{"formula": "BiSnNa₂", "sg": "P4/mmm", "case": "(2 1 1) face", "xc": "r2SCAN+rVV10", "surface formation energy [J/m2]": 0.42}
{"formula": "β-GaS", "sg": "P6₃/mmc", "case": "(0001) face", "xc": "r2SCAN+rVV10", "surface formation energy [J/m2]": 0.13}
{"formula": "Y15ScAu16", "sg": "Fm-3m", "case": "(211) surface", "xc": "DFT-PBEsol", "surface formation energy [J/m2]": 1.20}
{"formula": "Cd₉Pd₄Y₁₁", "sg": "Cmmm", "case": "(2 3 0) face", "xc": "DFT (r2SCAN)", "surface formation energy [J/m2]": 1.16}
{"formula": "SnLa₃", "sg": "Pm3̄m", "case": "(1 1 1) face", "xc": "DFT (r2SCAN)", "surface formation energy [J/m2]": 0.79}
{"formula": "NiAs-type MnSb", "sg": "P63/mmc", "case": "(11-23) surface", "xc": "DFT (r2SCAN)", "surface formation energy [J/m2]": 0.79}
{"formula": "Sr₂SiS₄", "sg": "P2₁/m", "case": "(0 1 0) face", "xc": "r2SCAN+rVV10", "surface formation energy [J/m2]": 0.50}
{"formula": "BiMg₂N", "sg": "P6₃/mmc", "case": "(0001) face", "xc": "DFT (r2SCAN)", "surface formation energy [J/m2]": 0.85}
{"formula": "WScB₃", "sg": "Cmcm", "case": "(1 7 0) face", "xc": "DFT (r2SCAN)", "surface formation energy [J/m2]": 2.75}
{"formula": "LiTiCoGe", "sg": "F-43m", "case": "(110) surface, no spin", "xc": "DFT-PBEsol", "surface formation energy [J/m2]": 1.99}
{"formula": "Ta2Te", "sg": "P-3m1", "case": "(0001) surface", "xc": "r2SCAN+rVV10", "surface formation energy [J/m2]": 0.20}
{"formula": "SnCu₂BaS₄", "sg": "P3₁21", "case": "(101̄1) face", "xc": "DFT (r2SCAN)", "remark": "may be polar", "surface formation energy [J/m2]": 0.51}